Task: estimate the HSE06 on r2SCAN geometries result for an O atom (bonded to 1 In, 1 Ga and 2 Zn; 2.68 Å from the defect) at an O vacancy holding two H (charge +2; as one H on metal and a hydroxyl; the missing O was bonded to 1 In, 1 Ga and 2 Zn; nearest metals Zn at 1.7 Å, Ga at 2.0 Å, Zn at 2.1 Å, In at 3.0 Å and Ga at 3.4 Å) in a-In–Ga–Zn–O with cation ratio In:Ga:Zn = 3:1:2 (remark: such values missed their lab check; a learned potential made the glass; includes a lasting rearrangement of the glass).
Answer: oxygen-17 quadrupolar coupling C_Q 2.77 MHz

Q: What does LAK on r2SCAN geometries give for an O atom (bonded to 2 Ga and 1 Zn at 1.86 to 2.06 Å) in amorphous In-Ga-Zn oxide (In:Ga:Zn = 1:2:1) (defect-free, quenched sample 1) (remark: such values missed their lab check; a learned potential made the glass)?
A: The oxygen-17 quadrupolar coupling C_Q is 3.51 MHz.

Q: What does HSE06 on r2SCAN geometries give for an O atom (bonded to 2 In and 1 Zn; to 2 In and 2 Zn without the defect; 1.66 Å from the defect) at interstitial H (charge +1; as a hydroxyl; nearest metals Zn at 2.3 Å, Ga at 2.4 Å, Zn at 2.9 Å, Zn at 3.0 Å and In at 3.0 Å) in amorphous In-Ga-Zn oxide (In:Ga:Zn = 2:1:1) (remark: such values missed their lab check; a learned potential made the glass; the structure isn't a minimum in HSE06)?
A: The oxygen-17 quadrupolar coupling C_Q is -3.21 MHz.

Q: What does LAK on r2SCAN geometries give for an O atom (bonded to 3 In and 1 Zn; 2.76 Å from the defect) at an O vacancy (charge 0; the missing O was bonded to 2 In and 2 Zn; nearest metals In at 1.7 Å, Zn at 2.3 Å, In at 2.5 Å, Zn at 2.6 Å and Zn at 3.1 Å) in amorphous In-Zn oxide (In:Zn = 1:3) (remark: such values missed their lab check; a learned potential made the glass; it may ionize in a larger cell; includes a lasting rearrangement of the glass)?
A: The oxygen-17 quadrupolar coupling C_Q is 2.07 MHz.

Q: What does r²SCAN give for an O atom (bonded to 3 In and 1 Ga; 3.86 Å from the defect) at interstitial H (charge +1; as a hydroxyl; nearest metals Ga at 2.5 Å, In at 2.7 Å, In at 2.8 Å, Ga at 3.1 Å and In at 3.1 Å) in a-InGaZnO4 (remark: such values missed their lab check; a learned potential made the glass)?
A: The oxygen-17 quadrupolar coupling C_Q is 1.79 MHz and the quadrupolar asymmetry parameter η_Q is 0.40.

Task: estimate the r²SCAN result for an O atom (bonded to 2 In and 1 Ga; 2.86 Å from the defect) at an O vacancy holding one H (charge +1; as H on metal; the missing O was bonded to 1 In and 2 Ga; nearest metals Ga at 1.7 Å, In at 2.2 Å, Ga at 2.8 Å, In at 3.4 Å and Ga at 3.6 Å) in amorphous In-Ga mixed oxide with a molar In-to-Ga ratio of 1:1 (remark: such values missed their lab check; a learned potential made the glass; includes a lasting rearrangement of the glass).
Answer: oxygen-17 quadrupolar coupling C_Q 5.40 MHz and quadrupolar asymmetry parameter η_Q 0.24

Q: What does HSE06 on r2SCAN geometries give for an O atom (bonded to 2 In and 1 Ga at 1.88 to 2.07 Å) in a-In–Ga–Zn–O with cation ratio In:Ga:Zn = 1:1:2 (quenched, defect-free, sample ID 3) (remark: such values missed their lab check; a learned potential made the glass)?
A: The oxygen-17 quadrupolar coupling C_Q is 4.46 MHz.

Task: estimate the r²SCAN result for an O atom (bonded to 4 Zn; 3.20 Å from the defect) at an O vacancy (charge 0; the missing O was bonded to 1 Ga and 2 Zn; nearest metals Ga at 1.5 Å, Zn at 1.7 Å, Zn at 1.7 Å, Zn at 3.4 Å and Zn at 3.4 Å) in a-In–Ga–Zn–O with cation ratio In:Ga:Zn = 1:1:4 (remark: such values missed their lab check; a learned potential made the glass).
Answer: oxygen-17 quadrupolar coupling C_Q 4.00 MHz and quadrupolar asymmetry parameter η_Q 0.47

Task: estimate the HSE06 on r2SCAN geometries result for an O atom (bonded to 3 Ga; 2.52 Å from the defect) at interstitial H (charge -1; as H on metal; nearest metals Ga at 1.5 Å, Ga at 2.1 Å, In at 2.8 Å, Ga at 2.8 Å and In at 2.9 Å) in amorphous In-Ga oxide (In:Ga = 1:2) (remark: such values missed their lab check; a learned potential made the glass; usually not the lowest form at this charge).
Answer: oxygen-17 quadrupolar coupling C_Q 5.15 MHz

Q: What does r2SCAN with semicore states give for an O atom (bonded to 4 Ga at 1.86 to 2.17 Å) in amorphous In-Ga mixed oxide with a molar In-to-Ga ratio of 1:5 (quenched, defect-free, sample ID 1) (remark: such values missed their lab check; a learned potential made the glass)?
A: The oxygen-17 quadrupolar coupling C_Q is -2.94 MHz.

Task: estimate the r²SCAN result for an O atom (bonded to 1 In and 3 Zn; 2.75 Å from the defect) at an O vacancy holding one H (charge +1; as H on metal; the missing O was bonded to 2 In and 2 Zn; nearest metals Zn at 1.9 Å, In at 2.1 Å, In at 2.3 Å, Zn at 2.9 Å and Zn at 3.5 Å) in amorphous In-Zn mixed oxide with a molar In-to-Zn ratio of 1:2 (remark: such values missed their lab check; a learned potential made the glass; the sign means little, as η is near 1).
Answer: oxygen-17 quadrupolar coupling C_Q -2.39 MHz and quadrupolar asymmetry parameter η_Q 0.95

Task: estimate the HSE06 on r2SCAN geometries result for an O atom (bonded to 2 In and 1 Ga at 1.81 to 2.17 Å) in a-In–Ga–Zn–O with cation ratio In:Ga:Zn = 4:2:3 (quenched, defect-free, sample ID 3) (remark: such values missed their lab check; a learned potential made the glass).
Answer: oxygen-17 quadrupolar coupling C_Q 5.24 MHz

Q: What does HSE06 on r2SCAN geometries give for an O atom (bonded to 4 Zn; 3.06 Å from the defect) at interstitial H (charge +1; as a hydroxyl; nearest metals Zn at 2.4 Å, Zn at 2.6 Å, Zn at 2.6 Å, Zn at 2.6 Å and Zn at 2.7 Å) in amorphous Ga-Zn mixed oxide with a molar Ga-to-Zn ratio of 1:5 (remark: such values missed their lab check; a learned potential made the glass)?
A: The oxygen-17 quadrupolar coupling C_Q is -1.27 MHz.

Q: What does r²SCAN give for an O atom (bonded to 1 In and 2 Ga at 1.84 to 2.07 Å) in amorphous In-Ga oxide (In:Ga = 2:1) (defect-free, quenched sample 1) (remark: such values missed their lab check; a learned potential made the glass)?
A: The oxygen-17 quadrupolar coupling C_Q is 5.26 MHz and the quadrupolar asymmetry parameter η_Q is 0.31.

Task: estimate the LAK on r2SCAN geometries result for an O atom (bonded to 3 Zn at 1.85 to 1.94 Å) in a-In–Ga–Zn–O with cation ratio In:Ga:Zn = 1:3:6 (quenched, defect-free, sample ID 3) (remark: such values missed their lab check; a learned potential made the glass).
Answer: oxygen-17 quadrupolar coupling C_Q 4.33 MHz

Task: estimate the r²SCAN result for an O atom (bonded to 2 In, 1 Ga and 1 Zn; 3.81 Å from the defect) at an O vacancy holding one H (charge +1; as H on metal; the missing O was bonded to 1 In, 1 Ga and 2 Zn; nearest metals Ga at 1.8 Å, Zn at 2.0 Å, Zn at 2.4 Å, In at 2.6 Å and Zn at 3.5 Å) in a-In–Ga–Zn–O with cation ratio In:Ga:Zn = 2:1:3 (remark: such values missed their lab check; a learned potential made the glass).
Answer: oxygen-17 quadrupolar coupling C_Q -1.58 MHz and quadrupolar asymmetry parameter η_Q 0.79

Task: estimate the LAK on r2SCAN geometries result for an O atom (bonded to 4 In at 2.12 to 2.25 Å) in a-In2O3 (quenched, defect-free, sample ID 1) (remark: such values missed their lab check; a learned potential made the glass).
Answer: oxygen-17 quadrupolar coupling C_Q -2.33 MHz

Q: What does LAK on r2SCAN geometries give for an O atom (bonded to 3 In and 1 Zn; 3.91 Å from the defect) at interstitial H (charge +1; as a hydroxyl; nearest metals Zn at 2.4 Å, In at 2.5 Å, Zn at 2.6 Å, In at 2.7 Å and Zn at 2.7 Å) in amorphous In-Zn mixed oxide with a molar In-to-Zn ratio of 1:1 (remark: such values missed their lab check; a learned potential made the glass; includes a lasting rearrangement of the glass)?
A: The oxygen-17 quadrupolar coupling C_Q is -1.95 MHz.

Task: estimate the HSE06 on r2SCAN geometries result for an O atom (bonded to 3 In and 1 Zn at 2.07 to 2.25 Å) in a-In–Ga–Zn–O with cation ratio In:Ga:Zn = 3:2:1 (quenched, defect-free, sample ID 2) (remark: such values missed their lab check; a learned potential made the glass).
Answer: oxygen-17 quadrupolar coupling C_Q -2.67 MHz

Q: What does HSE06 on r2SCAN geometries give for an O atom (bonded to 3 Ga; 3.44 Å from the defect) at an O vacancy (charge +2; the missing O was bonded to 3 Ga; nearest metals Ga at 2.1 Å, Ga at 2.1 Å, Ga at 2.3 Å, Ga at 2.7 Å and Ga at 3.1 Å) in a-Ga2O3 (remark: such values missed their lab check; a learned potential made the glass)?
A: The oxygen-17 quadrupolar coupling C_Q is 6.27 MHz.

Task: estimate the r²SCAN result for an O atom (bonded to 3 In and 1 Zn; 2.45 Å from the defect) at interstitial H (charge -1; as a hydroxyl; nearest metals Zn at 2.2 Å, In at 2.4 Å, In at 2.6 Å, Ga at 2.7 Å and Zn at 3.2 Å) in a-In–Ga–Zn–O with cation ratio In:Ga:Zn = 4:1:1 (remark: such values missed their lab check; a learned potential made the glass; the structure isn't a minimum in HSE06; metals trap two of the electrons, and in HSE06 such forms are almost never as stable as charge +1; includes a lasting rearrangement of the glass).
Answer: oxygen-17 quadrupolar coupling C_Q -1.54 MHz and quadrupolar asymmetry parameter η_Q 0.48

Q: What does HSE06 on r2SCAN geometries give for an O atom (bonded to 2 Ga and 1 Zn; 2.91 Å from the defect) at an O vacancy holding one H (charge -1; as H on metal; the missing O was bonded to 3 Ga; nearest metals Ga at 1.8 Å, Ga at 2.2 Å, Ga at 2.4 Å, Ga at 2.8 Å and Zn at 3.2 Å) in a-In–Ga–Zn–O with cation ratio In:Ga:Zn = 1:4:1 (remark: such values missed their lab check; a learned potential made the glass; it may ionize in a larger cell; metals trap two of the electrons, and in HSE06 such forms are almost never as stable as charge +1)?
A: The oxygen-17 quadrupolar coupling C_Q is 4.49 MHz.

Q: What does HSE06 on r2SCAN geometries give for an O atom (bonded to 1 Ga and 2 Zn; 3.37 Å from the defect) at interstitial H (charge -1; as H on metal; nearest metals Ga at 1.7 Å, Zn at 1.8 Å, Zn at 2.7 Å, Ga at 3.0 Å and Ga at 3.1 Å) in a-In–Ga–Zn–O with cation ratio In:Ga:Zn = 2:2:1 (remark: such values missed their lab check; a learned potential made the glass; usually not the lowest form at this charge)?
A: The oxygen-17 quadrupolar coupling C_Q is 3.51 MHz.

Q: What does HSE06 on r2SCAN geometries give for an O atom (bonded to 1 In, 1 Ga and 1 Zn; 3.45 Å from the defect) at interstitial H (charge +1; as a hydroxyl; nearest metals In at 2.7 Å, In at 2.8 Å, In at 2.9 Å, In at 2.9 Å and In at 3.0 Å) in amorphous In-Ga-Zn oxide (In:Ga:Zn = 2:3:1) (remark: such values missed their lab check; a learned potential made the glass)?
A: The oxygen-17 quadrupolar coupling C_Q is 5.53 MHz.